DFT results

At the BEEF-vdW level, Cr6CoGa3 (P4/mmm) shows a density of 7.44 g/cm³, an energy above competing phases of 69 meV/atom and a states at Fermi level of 0.37 per eV per atom.